Computed values

Stillinger-Weber (force field) predicts that orthorhombic HgZn$_{4}$S$_{3}$Se$_{2}$ (space group No. 44) (remark: without LO-TO splitting) has a highest zone-center phonon of 448 cm-1.

MACE-MPA-0 (machine-learned potential) predicts that cubic Ba$_{2}$AlSbO$_{6}$ (space group No. 225) (remark: without LO-TO splitting) has a highest zone-center phonon of 662 cm-1.

EAM (force field) gives orthorhombic Ag$_{4}$Co intermetallic (space group No. 72) (remark: without LO-TO splitting) a highest zone-center phonon of 291 cm-1.

DFT (LDA) gives Ti2SiSbTe2 (space group P-4m2) (remark: without LO-TO splitting) a highest zone-center phonon of 293 cm-1.